Computed values

Sn2Ca3GeF18 (R32, #155) by r2SCAN meta-GGA → onset of strong absorption (10 per μm) 7.332 eV, reflectance at 589 nm 3.056 %, refractive index at 589 nm 1.424, extinction coefficient at 589 nm 0.000, refractive index at 193 nm 1.574, extinction coefficient at 193 nm 0.000
cesium hexafluorobromate (CsBrF6) (R-3m, #166) by r2SCAN meta-GGA → onset of strong absorption (10 per μm) 4.139 eV, reflectance at 589 nm 8.189 %, refractive index at 589 nm 1.802, extinction coefficient at 589 nm 0.000, refractive index at 193 nm 1.383, extinction coefficient at 193 nm 0.315
As4Se2S3 (C2/c, #15), under uniaxial strain of -3.6% in the [100] direction by r2SCAN+D3(BJ) → onset of strong absorption (10 per μm) 1.860 eV, reflectance at 589 nm 36.27 %, refractive index at 589 nm 3.797, refractive index at 193 nm 1.952, extinction coefficient at 193 nm 1.806
B-type yttrium oxide, pressure: 10 GPa by HSE06 hybrid DFT → onset of strong absorption (10 per μm) 6.640 eV, reflectance at 589 nm 10.68 %, refractive index at 589 nm 1.971, extinction coefficient at 589 nm 0.000, refractive index at 193 nm 2.474, extinction coefficient at 193 nm 0.069; vs observed: Y2O3 (B-type, C2/m) at ambient pressure: refractive index = 1.97 (at 589 nm, only one index listed)
SnO (Pca21), +3% uniaxial strain along [100] by SCAN+rVV10 → onset of strong absorption (10 per μm) 2.932 eV, reflectance at 589 nm 23.95 %, refractive index at 589 nm 2.916, extinction coefficient at 589 nm 0.049, refractive index at 193 nm 1.539, extinction coefficient at 193 nm 1.245; vs observed: unstrained SnO (P4/nmm): refractive index = 2.78 (at 589 nm)
carbon disulfide (CS2) (Cmce, #64), -2.4% (001) biaxial strain by CAM-B3LYP → onset of strong absorption (10 per μm) 7.135 eV, reflectance at 589 nm 8.797 %, refractive index at 589 nm 1.843, extinction coefficient at 589 nm 0.000, refractive index at 193 nm 2.492, extinction coefficient at 193 nm 0.000
cinnabar-type mercury selenide, strained +2.4% in shear between [11-20] and [1-100] by r2SCAN+D3(BJ) → onset of strong absorption (10 per μm) 2.262 eV, reflectance at 589 nm 36.78 %, refractive index at 589 nm 4.073, extinction coefficient at 589 nm 0.194, refractive index at 193 nm 1.088, extinction coefficient at 193 nm 1.741; vs observed: unstrained HgSe (F-43m): refractive index = 3.46 (at 589 nm)
SrPbAsBr (R3m, #160), in the PbSrPBr lattice by r2SCAN+rVV10 → onset of strong absorption (10 per μm) 2.394 eV, reflectance at 589 nm 29.55 %, refractive index at 589 nm 3.377, extinction coefficient at 589 nm 0.128, refractive index at 193 nm 1.004, extinction coefficient at 193 nm 1.912
bismuth tantalate (BiTaO4) (Cmcm, #63) by r2SCAN meta-GGA → onset of strong absorption (10 per μm) 4.363 eV, reflectance at 589 nm 13.45 %, refractive index at 589 nm 2.158, extinction coefficient at 589 nm 0.000, refractive index at 193 nm 2.418, extinction coefficient at 193 nm 1.063
cotunnite HfO2 (Pnma) by DSH → onset of strong absorption (10 per μm) 7.178 eV, reflectance at 589 nm 13.64 %, refractive index at 589 nm 2.171, extinction coefficient at 589 nm 0.000, refractive index at 193 nm 2.622, extinction coefficient at 193 nm 0.013; vs observed: HfO2 (phase not stated): refractive index = 1.95 (infrared)
Xe (Fm-3m) by HSE12+SOC → onset of strong absorption (10 per μm) 7.961 eV, reflectance at 589 nm 4.524 %, refractive index at 589 nm 1.540, extinction coefficient at 589 nm 0.000, refractive index at 193 nm 1.754, extinction coefficient at 193 nm 0.000; vs observed: Xe (solid, Fm-3m): refractive index = 1.49 (40 K)
double perovskite Sr2AlTaO6 (Fm-3m) by TPSSh → onset of strong absorption (10 per μm) 5.306 eV, reflectance at 589 nm 11.91 %, refractive index at 589 nm 2.054, extinction coefficient at 589 nm 0.000, refractive index at 193 nm 1.838, extinction coefficient at 193 nm 1.400
B6NP5 (Pmm2, #25), +3% (001) biaxial strain by GGA-PBEsol → onset of strong absorption (10 per μm) 3.377 eV, reflectance at 589 nm 29.01 %, refractive index at 589 nm 3.332, extinction coefficient at 589 nm 0.088, refractive index at 193 nm 2.873, extinction coefficient at 193 nm 3.555
In3PAsSb (Pm, #6), under uniaxial strain of -2.4% in the [100] direction by HSE06 hybrid DFT → onset of strong absorption (10 per μm) 1.950 eV, reflectance at 589 nm 36.39 %, refractive index at 589 nm 3.927, refractive index at 193 nm 1.216, extinction coefficient at 193 nm 2.503
MgPbSn4Se6 (C2/m, #12) by HSE06 hybrid DFT → onset of strong absorption (10 per μm) 1.474 eV, reflectance at 589 nm 52.18 %, refractive index at 589 nm 5.158, extinction coefficient at 589 nm 2.285, refractive index at 193 nm 1.058, extinction coefficient at 193 nm 1.586
SnMgSe2 (P4/nmm, #129) by N12-SX (remark: doubtful) → onset of strong absorption (10 per μm) 1.067 eV, extinction coefficient at 589 nm 2.103
AuCs5O2Te (P4/mmm, #123) by revTPSS → onset of strong absorption (10 per μm) 2.797 eV, reflectance at 589 nm 13.81 %, refractive index at 589 nm 2.181, extinction coefficient at 589 nm 0.053, refractive index at 193 nm 1.455, extinction coefficient at 193 nm 0.974
CuAu-ordered CuInS2 (P-4m2), -1.6% biaxial strain in the (001) plane by rMS-RPBEl → onset of strong absorption (10 per μm) 1.757 eV, reflectance at 589 nm 26.64 %, refractive index at 589 nm 2.890, extinction coefficient at 589 nm 0.790, refractive index at 193 nm 1.960, extinction coefficient at 193 nm 1.745; vs observed: unstrained CuInS2 (chalcopyrite, I-42d): refractive index = 2.6
ScSnIO6 (P312) by r2SCAN meta-GGA → onset of strong absorption (10 per μm) 2.279 eV, reflectance at 589 nm 24.42 %
rhombohedral S (R-3) by evGW@r2SCAN → onset of strong absorption (10 per μm) 5.467 eV, reflectance at 589 nm 14.18 %, refractive index at 589 nm 2.208, extinction coefficient at 589 nm 0.000, refractive index at 193 nm 2.885, extinction coefficient at 193 nm 1.320; vs observed: S (α, orthorhombic, Fddd): refractive index = 2.0377 (at 589 nm, orthorhombic)
SiCl4 (I-43m), at 0.5 GPa by TASK → onset of strong absorption (10 per μm) 8.749 eV, reflectance at 589 nm 4.267 %, refractive index at 589 nm 1.521, extinction coefficient at 589 nm 0.000, refractive index at 193 nm 1.674, extinction coefficient at 193 nm 0.000
zinc telluride (ZnTe) (P4_2/mnm, #136), strained +1.5% in shear between [110] and [001] by Hartree-Fock → onset of strong absorption (10 per μm) 8.467 eV, reflectance at 589 nm 10.85 %, refractive index at 589 nm 1.982, extinction coefficient at 589 nm 0.000, refractive index at 193 nm 2.275, extinction coefficient at 193 nm 0.000; vs observed: unstrained ZnTe (cubic, F-43m): refractive index = 2.99 (at 633 nm)
Zn2BeMgS4 (I-42m, #121) by HLE16 → onset of strong absorption (10 per μm) 5.193 eV, reflectance at 589 nm 12.98 %, refractive index at 589 nm 2.127, extinction coefficient at 589 nm 0.000, refractive index at 193 nm 2.824, extinction coefficient at 193 nm 0.938
SnRhTe (P2_1/c, #14) by r2SCAN+rVV10 → onset of strong absorption (10 per μm) 0.983 eV, reflectance at 589 nm 50.28 %, refractive index at 589 nm 4.650, extinction coefficient at 589 nm 2.343, refractive index at 193 nm 1.255, extinction coefficient at 193 nm 2.241